When Na5AgO4 (C2/m) (metal: Na) is calculated with DFT-r2SCAN, the reduction limit against Na is 1.60 V, the capacity for Na of the first step of reduction is 187 mAh/g, the oxidation limit against Na is 1.73 V and the capacity for Na of the first step of oxidation is 93 mAh/g.